At the r2SCAN+rVV10 level, Pr-doped monoclinic Hf0.5Zr0.5O2 (P21/c) with Pr on 6.25% of cation sites and charge-compensating vacancies on 1.56% of O sites (fully relaxed Hf15Zr15Pr2O63 supercell, one special quasi-random structure) shows a monoclinic angle of 98.8 degrees and a volume per cation site of 35.30 Å³.